Compound, Case, Theory, Remark, "Integrated IR absorption intensity per cell, polarised along the surface normal [km/mol]"
α-cristobalite SiO2(101) with 4.9 single silanols per nm², "band of the antisymmetric N-C stretch of CH3 bonded to N (mixed with the rock of CH3 bonded to N; the lower in wavenumber of 2 such; one mode per cell) at the reacting site after the step O-H* + HfCp(NMe2)3 → O-Hf(C5H5)(NMe2)2* + HNMe2, 1.6 nm² cell", rev-vdW-DF2, not checked against measurements; the product may have lower forms, 0.9